We ran r2SCAN+U on Sr7Mn4O13 (space group P21/c) and found that its modulus of rigidity is 54 GPa and its Young's modulus (Y) is 135 GPa. When K2TeS2 (space group Cmc21) is calculated with r2SCAN, static, by perturbation theory, the powder-averaged static SHG coefficient is 190.03 pm/V and the maximum static SHG coefficient for parallel polarizations is 314.15 pm/V. When MgHf2CoNi2Sb3 (space group P3m1) (ion: Mg, by: vacancy, directions: 1) is calculated with a learned potential (on structures that it relaxed and DFT didn't), the diffusion barrier of magnesium vacancies along the easiest route, computed with a machine-learning force field (MLFF) is 1.92 eV. When MgAlSiP3 (space group C2221) is calculated with DFT-r2SCAN, the net magnetization is 0.00 μB/atom.